Interstitial As in alpha-GeTe (space group R3m) (in the growth that favours it most) was studied in r²SCAN+rVV10 with HSE06 band edges, where its energy of formation for net charge +3 with the electron chemical potential at the VBM equals 2.41 eV, its energy of formation for net charge 0 with the electron chemical potential at the VBM equals 2.21 eV, its energy of formation for net charge -1 with the electron chemical potential at the VBM equals 2.37 eV, its energy of formation for net charge -2 with the electron chemical potential at the VBM equals 3.38 eV and its energy of formation for net charge -3 with the electron chemical potential at the VBM equals 4.22 eV.

Within HSE, the As_Si-Hᵢ associate in 4H-CSi (space group P6₃mc) is found to have an association energy (positive if bound) for EF at the VBM of -0.36 eV, an association energy (positive if bound) for EF at midgap of 0.03 eV, an association energy (positive if bound) for EF at the CBM of 0.43 eV and an association energy (positive if bound) for neutral defects of 2.37 eV.

Within r²SCAN, the Fe₂Si₂Tb (103) surface (space group I4/mmm) (top layer Fe, then Si) (remark: 4f moments left out) is found to have a local magnetic moment of the topmost Fe atoms of 2.55 μB.

Within r²SCAN, the O₃SiSr (210) surface (space group Pm3̄m) (top layer half a layer of SrO, then SiO₂) is found to have an out-of-plane displacement of outer strontium atoms (positive away from the slab centre) of 0.02 angstrom and an out-of-plane displacement of outer oxygen atoms (positive away from the slab centre) of 0.05 angstrom.

Within HSE, the F_O-N_O associate in cubic O₃Sc₂ (space group Ia3̄) is found to have a metastable trap level Et − Ev (4+/3+) of 0.90 eV and a metastable trap depth Ec − Et (4+/3+) of 4.80 eV.

Within r²SCAN with HSE06 band edges, Cl on O's site in TbPO4 (space group I41/amd) (in the growth that favours it most) is found to have a formation energy ΔEf with the Fermi level at the center of the bandgap of 2.97 eV.

The (001) surface of BaMg2Sb2 (space group I4/mmm) (ending in half a plane of Ba over Sb, from the bulk band edges) was studied in HSE, where its CBM depth below vacuum equals 1.3 eV.

the Ba₂Sb₄Sr₃ (100) surface (space group P2₁/c) (top layer Sb, then Ba, from the bulk band edges) was studied in HSE, where its CBM depth below vacuum equals 3.8 eV.

the CaCoN₃ (111̄) surface (space group C2/m) (top layer N, then N and CaCoN) was studied in r²SCAN, where its direction-averaged surface stress (tensile positive) equals -0.2 N/m.

An Yᵢ center in X2-O₅SiY₂ (space group C2/c) (growth conditions most conducive to defect formation) was studied in r²SCAN with HSE06 band edges (remark: further charges may be stable), where its formation energy ΔEf with the Fermi level at the center of the bandgap equals 1.38 eV.

A Siᵢ center in N₅Si₃Y (space group P2₁2₁2₁) was studied in r²SCAN with HSE06 band edges, where its ZPL energy for electron capture by the +2 charge state equals 2.63 eV, its relaxation energy E_rel (electron capture, initial charge +2) equals 0.93 eV, its average phonon energy for electron capture in charge state +2 equals 67 meV, its lower-bound Huang-Rhys factor for capture of an electron by the defect with charge +2 equals 13.8, its configuration-coordinate crossing-point barrier for electron capture by the +2 charge state equals 0.78 eV and its emission peak energy for radiative electron capture in charge state +2 equals 1.70 eV.

A dilute Se impurity in Ge₃Ti₅ (space group P6₃/mcm) was studied in r²SCAN (remark: it replaces Ge; with a chemical potential of -1.94 eV for the replaced atom), where its E_sol relative to the pure solute element equals -2.30 eV.

Within RPA+ on HSE06's orbitals, vacancy-assisted diffusion of substitutional S on O sites in La₂O₃ (hexagonal, +2 charge state) (remark: this method missed its lab check) is found to have a (0 0 1) in-plane migration barrier of 1.73 eV.

The (010) surface of NiAuF (space group Cmc21) (ending in half a plane of Ni over Au) was studied in r²SCAN, where its work function φ equals 4.4 eV.

Within r²SCAN+rVV10, the random-alloy phase of SnS₁₋ₓTeₓ (x = 0.25) (space group Pnma) is found to have a mixing enthalpy ΔH_mix of 24.0 meV per atom, an interaction parameter Ω of 0.256 eV per shared site, a ρ of 5.41 g/cm^3 and a deviation from Vegard's law, (V − V_Vegard)/V_Vegard of 1.6 %.

the AsCo₂LaN (001) surface (space group Cmcm) (top layer half a layer of LaAs, then Co) was studied in r²SCAN, where its local magnetic moment of the topmost Co atoms equals 1.69 μB.

Within r²SCAN+rVV10 with HSE06 band edges, a Si_Al center in AlSr₂Te₅Y (space group Cmc2₁) (growth conditions most conducive to defect formation) is found to have a formation energy ΔEf with the Fermi level at the center of the bandgap of 0.59 eV.

A dilute Co impurity in orthorhombic GeNi (space group Pnma) was studied in r²SCAN (remark: it replaces Ni; with a chemical potential of -0.53 eV for the replaced atom), where its E_sol relative to the pure solute element equals -0.26 eV.

Within HSE, the Br₃CsCu (110) surface (space group C222₁) (top layer Cs, then Br, from the bulk band edges) is found to have a CBM depth below vacuum of 4.4 eV.

Within r²SCAN+rVV10, the GeRb₂S₃ (001) surface (space group C2/m) (top layer S, then Rb) is found to have an E_surf of 0.3 J/m2.

the Rb₂S₃ (010) surface (space group Cmc2₁) (top layer Rb, then Rb and 2 S, from the bulk band edges) was studied in r²SCAN+rVV10, where its CBM depth below vacuum equals 1.5 eV.

SmScHgTl (space group F-43m) was studied in r²SCAN, where its absolute local spin moment on Sm with SOC included and 4f moments omitted equals 0.15 μB, its absolute local spin moment on Sc with SOC included and 4f moments omitted equals 0.40 μB and its total ms (with SOC, excl. 4f) equals 0.88 μB per formula unit.

A Liᵢ center in O₁₂SeY₆ (space group R3̄) (in equilibrium with the competing phases the host would decompose into) was studied in r²SCAN with HSE06 band edges (remark: further charges may be stable), where its energy of formation for net charge +1 with the electron chemical potential at the VBM equals -0.59 eV.

Within HSE, the Re_W-V_W associate in 2H-Se₂W (space group P6₃/mmc) (remark: at or just beyond a band edge in HSE06) is found to have a trap level Et − Ev (+/0) of -0.01 eV, a trap depth Ec − Et (+/0) of 1.46 eV, a trap level Et − Ev (2−/3−) of 1.48 eV and a trap depth Ec − Et (2−/3−) of -0.03 eV.